Q: What does vdW-DF-cx give for Sb2SSeTe (P21/m) (+3% biaxial strain in the (010) plane, other dimensions held)?
A: The calculated band gap is 0.25 eV.

Q: What does M05 give for ordered Mg$_{0.6}$Cd$_{0.4}$Se (I$\bar{4}$m2) (constrained to the Mg$_{3}$Hg$_{2}$Se$_{5}$ lattice)?
A: The calculated smallest direct gap is 3.682 eV.

Task: estimate the DFT-LDA result for NbPt (P2/m) (constrained to the NbCu lattice).
Answer: density of states within about 0.2 eV of the Fermi level 0.485 states/eV per atom

Task: estimate the DFT (PBEsol) result for Ti$_{2}$Ag$_{3}$ (C2/m).
Answer: lowest optical phonon at the zone centre (negative if imaginary) 115.1 cm⁻¹

Task: estimate the hybrid DFT (HSE06) result for CaSi$_{3}$Ge (Fmm2) (remark: doubtful: it includes the strain energy of another functional's geometry).
Answer: energy of formation 0.01 eV per atom

Q: What does DFT (r2SCAN) give for MgCr$_{2}$O$_{5}$ (Cmcm) (remark: doubtful: two programs disagree under PBEsol)?
A: The largest spin moment on one atom is 1.687 μB.

Task: estimate the PBE0 result for Cs2ZnCl4 (I4/mmm).
Answer: volume 31.7 Å³ per atom

Q: What does PET-OMat-S (machine-learned potential) give for MgNb$_{2}$Rh$_{3}$ (P4/mmm) (remark: without LO-TO splitting)?
A: The top optical phonon is 291 cm⁻¹.

Q: What does MS2 give for RbLi2VO4 (I-42m)?
A: The volume is 13.4 Å³ per atom.

Q: What does SCAN give for fct iron platinum?
A: The calculated band gap is 0.00 eV.

Q: What does hybrid DFT (HSE06) give for AlBP$_{2}$ (Pmn2$_{1}$) (+0.8% uniaxial deformation along [001])?
A: The calculated smallest direct gap is 1.405 eV.

Task: estimate the hybrid DFT (HSE06) result for ZnSiPSb (Cc) ((001) plane strained biaxially by +0.75%).
Answer: calculated band gap 1.39 eV

Q: What does DFT (PBEsol) give for Cs$_{5}$CuSb$_{2}$ (R$\bar{3}$m)?
A: The lowest optical phonon at the zone centre (negative if imaginary) is 30.35 cm⁻¹.

Task: estimate the MACE-MPA-0 (machine-learned potential) result for Ba$_{4}$Cd$_{2}$Bi$_{3}$As (Cm).
Answer: energy of formation -0.80 eV per atom

Task: estimate the DFT (PBEsol) result for ordered ZrTa$_{0.5}$Nb$_{2.5}$S$_{6}$ (P1).
Answer: volume 20.4 Å³ per atom

Task: estimate the SCAN+rVV10 result for ordered GeS$_{0.2}$Se$_{0.6}$Te$_{0.2}$ (R3m).
Answer: calculated band gap 0.48 eV